Task: estimate the GGA-PBEsol result for Na2YBiTe4 (P2/m).
Answer: lowest optical-branch frequency at the BZ center (negative for an imaginary mode) 33.68 cm^-1

Task: estimate the PET-OMat-S (machine-learned potential) result for TiMo4In (F-43m).
Answer: lowest optical-branch frequency at the BZ center (negative for an imaginary mode) 126.9 cm^-1

Task: estimate the rVV10 result for CFN (I4mm) (at 4 GPa).
Answer: lowest optical-branch frequency at the BZ center (negative for an imaginary mode) 217.9 cm^-1

Q: What does GGA-PBEsol give for Nb6AlPb (Pm-3)?
A: The lowest optical-branch frequency at the BZ center (negative for an imaginary mode) is 56.27 cm^-1.

Task: estimate the SevenNet-0 (machine-learned potential) result for Sr2LaRuO6 (P4/mmm).
Answer: lowest optical-branch frequency at the BZ center (negative for an imaginary mode) -227.0 cm^-1

Q: What does PET-OMat-S+D3(BJ) (machine-learned potential) give for tetrafluorobenzene (P2_1/c) (at 6 GPa)?
A: The lowest optical-branch frequency at the BZ center (negative for an imaginary mode) is 74.29 cm^-1.

Q: What does HSE give for Sn3Te4 (C2/m)?
A: The lowest optical-branch frequency at the BZ center (negative for an imaginary mode) is 20.64 cm^-1.

Q: What does PET-OMAD-S (machine-learned potential) give for CuSnSb (F-43m)?
A: The lowest optical-branch frequency at the BZ center (negative for an imaginary mode) is 98.06 cm^-1.

Task: estimate the GGA-PBEsol result for ordered Ta0.125Nb0.875 (I4/mmm).
Answer: lowest optical-branch frequency at the BZ center (negative for an imaginary mode) 100.1 cm^-1

Q: What does PET-MAD-S 1.6 (machine-learned potential) give for CaAlF6 (Fm-3m)?
A: The lowest optical-branch frequency at the BZ center (negative for an imaginary mode) is -47.48 cm^-1.

Q: What does GGA-PBEsol give for Mg2TiO4 (I-42d)?
A: The lowest optical-branch frequency at the BZ center (negative for an imaginary mode) is 121.3 cm^-1, the average high-frequency dielectric constant is 3.291, the long-wavelength index of refraction (isotropic average) is 1.814 and the extraordinary minus ordinary refractive index is -0.026.
Measurements on Mg2TiO4 (cubic, Fd-3m) find a refractive index of 1.959 (at 589 nm).

Q: What does MACE-MPA-0 (machine-learned potential) give for Sc5Sb4O (Immm)?
A: The lowest optical-branch frequency at the BZ center (negative for an imaginary mode) is -211.4 cm^-1.

Q: What does MACE-MPA-0 (machine-learned potential) give for TiNbCu8 (P4/m)?
A: The lowest optical-branch frequency at the BZ center (negative for an imaginary mode) is 116.0 cm^-1.

Task: estimate the PET-OMat-S (machine-learned potential) result for TiMo3V2N6 (P3m1).
Answer: lowest optical-branch frequency at the BZ center (negative for an imaginary mode) 96.32 cm^-1

Task: estimate the GGA-PBEsol result for Cu3Bi3Te5Se (Cm).
Answer: lowest optical-branch frequency at the BZ center (negative for an imaginary mode) 22.35 cm^-1

Task: estimate the PET-OMat-S (machine-learned potential) result for Ta3Ni4 (I4/mmm).
Answer: lowest optical-branch frequency at the BZ center (negative for an imaginary mode) 76.22 cm^-1

Q: What does PET-OMat-S (machine-learned potential) give for Cs3Rb2CuSbP (R3m)?
A: The lowest optical-branch frequency at the BZ center (negative for an imaginary mode) is 38.09 cm^-1.

Task: estimate the MACE-MPA-0 (machine-learned potential) result for MnLi3Zn4 (P4/mmm).
Answer: lowest optical-branch frequency at the BZ center (negative for an imaginary mode) 53.94 cm^-1

Q: What does PET-OMat-S (machine-learned potential) give for KTlZn2P2 (P-3m1)?
A: The lowest optical-branch frequency at the BZ center (negative for an imaginary mode) is 40.10 cm^-1.

Q: What does MACE-MPA-0 (machine-learned potential) give for LaAu2BiS4 (P2/m) (remark: doubtful: it relaxed to a cell whose proportions differ from the given one's by over 8%)?
A: The lowest optical-branch frequency at the BZ center (negative for an imaginary mode) is -66.21 cm^-1.

Q: What does GGA-PBEsol give for Hf4Zn2Ga5 (P2/m)?
A: The lowest optical-branch frequency at the BZ center (negative for an imaginary mode) is 75.81 cm^-1.

Q: What does GGA-PBEsol give for ScHfNi4Si2 (Amm2)?
A: The lowest optical-branch frequency at the BZ center (negative for an imaginary mode) is 105.1 cm^-1.

Task: estimate the LDA result for MnAuNiAl (Pmmm) (remark: not the ground state).
Answer: lowest optical-branch frequency at the BZ center (negative for an imaginary mode) 76.59 cm^-1

Task: estimate the LDA result for CuGa2PSe2 (I-4m2).
Answer: lowest optical-branch frequency at the BZ center (negative for an imaginary mode) 61.91 cm^-1